UAgLiF8 (I-4m2) | DFT-r2SCAN (remark: doubtful: the cell and its end members may not have kept one structure) | energy of mixing from Ag2UF8 and Li2UF8 in the I4/mmm structure: 22.77 meV/atom